According to r2SCAN, the point defect Vac_N (q = 0) (site 1 of 8) in ScInAl6N8 (space group #156) (64-atom supercell, referenced to the pure elements) has a formation energy of 6.14 eV.

At the HSE06 level, a (001)-oriented Ba3Sr surface (space group #63) (d_slab = 6.8 Å) shows an electron work function of 2.34 eV.

According to r2SCAN, Y3Ir (space group Pnma) has a density of states N(E) averaged over approximately EF ± 0.4 eV of 0.960 states/eV per atom.

According to HSE06, a (100)-oriented CsHO surface (space group #62) (d_slab = 8.8 Å) has a film thickness t from the outermost nuclear positions of 8.307 angstrom and a minimum nearest-neighbour distance of 0.960 angstrom.

At the PBEsol level, a (001)-oriented KMnF3 surface (space group #11) (d_slab = 8.8 Å) (remark: not the ground state) shows a CBM depth below vacuum of 2.45 eV.

At the LDA level, Se substituting for I in a sheet of CaTlTeI (1 in 9) shows a total magnetic moment per cell of 1 μB and a maximum atom-resolved spin moment of 0.571 μB.

At the r2SCAN level, the point defect Vac_Y (q = 0) (14-fold site) in Y3NbRu4 (space group #123) (32-atom supercell, referenced to the pure elements) shows a formation energy of 4.54 eV.

According to PBEsol, the point defect Ga_Si in Fe5Al2Si (space group #69) (sublattice concentration 1/4) has a lattice parameter a of 5.573 angstrom, a unit-cell edge length b of 5.571 angstrom, a c of 11.24 angstrom, an average distance from the dopant site to its 8 nearest neighbors of 2.415 angstrom and a ΔV_atom/V_atom of 0.796 %.

At the r2SCAN+rVV10 level, the point defect Zn_N (q = 0) in AcZn2VN4 (space group #121) (32-atom supercell, referenced to the pure elements) shows a formation energy of 4.53 eV.

At the SOGGA level, NiMo3Al2B4 (space group #8) shows a heat of formation of -0.40 eV/atom.

According to PBEsol, the point defect Vac_Ru (q = 0) in La2Ru3Fe (space group #166) (supercell of 24 atoms) has an average displacement of first-nearest-neighbor atoms away from the defect site of 0.000 angstrom and a largest displacement of a host atom of 0.164 angstrom.

According to PBEsol, a (110)-oriented Ta2NbMo3 surface (space group #123) (d_slab = 9.0 Å) has a density of states N(E) averaged over approximately EF ± 0.2 eV of 0.880 states/eV per atom.

At the PBEsol level, Ba3Fe2O8 (space group #166) shows a heat of formation of -2.07 eV/atom.

According to PBEsol, a (311)-oriented gamma′-Ni3Al surface (space group #221) (d_slab = 5.3 Å) has a density of states N(E) averaged over approximately EF ± 0.2 eV of 1.155 states/eV per atom, a spin polarisation near the Fermi level of -34.46 % and a maximum atom-resolved spin moment of 0.464 μB.

At the HSE06 level, Lu substituting for Ag in chalcopyrite AgGaS2 (space group I-42d) (1 in 10) (remark: doubtful: it includes the strain energy of another functional's geometry) shows a ΔE_sub of 0.20 eV.

According to r2SCAN+rVV10, ZrCoSi (space group #62) has a density of states N(E) averaged over approximately EF ± 0.4 eV of 0.651 states/eV per atom.

According to PBEsol, the point defect Cl_O (6-fold site) in La2CuO4 (space group #64) (sublattice concentration 1/16) has a ΔE_sub of 2.71 eV.

At the mBEEF level, NbCu2 (space group #191) (remark: doubtful: it includes the strain energy of another functional's geometry) shows a heat of formation of -0.03 eV/atom.

According to SCAN+rVV10, a (001)-oriented NaHF2 surface (space group #58) (d_slab = 5.2 Å) has a CBM depth below vacuum of 1.02 eV.

At the MACE-MPA-0 (machine-learned potential) level, Ni2CuAl5 (space group #160) shows a bulk modulus B of 104 GPa.

At the PBEsol level, Ca6GaAl (space group I4/mmm) (remark: without LO-TO splitting) shows a top zone-centre optical mode of 226 cm^-1.

At the MACE-MPA-0 (machine-learned potential) level, BaMgRu2O8 (space group #82) (remark: doubtful: the cell and its end members may not have kept one structure) shows an alloy formation enthalpy from the I41/a parent compounds BaRuO4 and MgRuO4 of 87.79 meV atom⁻¹.

At the AM05 level, HfZrMo2Si2 (space group #31) shows a density of states N(E) averaged over approximately EF ± 0.4 eV of 0.470 states/eV per atom.

According to r2SCAN+rVV10, Ge6SnTe8 (space group #148) has a heat of formation of -0.01 eV/atom.

At the r2SCAN+SOC level, the point defect Vac_W (q = 0) in WMo2Ru5 (space group #42) (supercell of 32 atoms) shows a density of states N(E) averaged over approximately EF ± 0.4 eV of 0.891 states/eV per atom.

According to HSE06, the (010) surface of Ag2CdSiS3Se (space group Cm) (7.8 Å film) has a VBM depth below vacuum of 6.61 eV.

At the HSE06 level, a thin film exposing the (0001) face of Co3Pd (thickness of about 8 Å, with substitution of the outermost Pd by Ni) shows a calculated electronic band gap of 0.00 eV.

At the HSE06 level, the point defect W_Ta in D022 TaAl3 (space group #139) (sublattice concentration 1/9) shows a density of states N(E) averaged over approximately EF ± 0.4 eV of 0.131 states/eV per atom.

According to PET-OMat-S (machine-learned potential), a neutral Al-on-In antisite in Li2InAlSe4 (space group I-42m) (40-atom cell, from the pure elements) has a formation energy of -0.70 eV.

According to PBEsol, a (100)-oriented CsSnSe3 surface (space group #2) (d_slab = 11.8 Å) has a CBM depth below vacuum of 3.90 eV.

According to r2SCAN, a neutral Zn vacancy (site 5 of 6) in MgZn6O7 (space group R3m) (42-atom cell) has an average displacement of first-nearest-neighbor atoms away from the defect site of 0.232 angstrom and a largest displacement of a host atom of 0.255 angstrom.

According to OFR2, a neutral Si-on-Mg antisite in MgRh2Si (space group Fm-3m) (32-atom cell, from the pure elements) has a formation energy of 0.53 eV.